DFT results

short-circuited Pt(111)/wurtzite Al₀.₆₇Sc₀.₃₃N(0001)/Pt(111) capacitor, 8 cation planes thick, ordered alloy with zigzag chains of the rarer cation, fcc Pt strained to fit the film, abrupt single-domain model, with 1/3 N added for each outermost cation at its top interface, polarized toward the top interface, at the interface that the polarization points toward by r2SCAN+rVV10 (remark: not checked against measurements) => interfacial N–Pt contact density (N in the film, Pt in the electrode) 10.9 per nm², minimum distance between N in the film and Pt in the electrode 1.98 Å, average length of interfacial contacts between N atoms of the film and Pt atoms of the electrode 1.98 Å, interfacial Al–Pt contact density (Al in the film, Pt in the electrode) 3.6 per nm², minimum distance between Al in the film and Pt in the electrode 2.61 Å, average length of interfacial contacts between Al atoms of the film and Pt atoms of the electrode 2.61 Å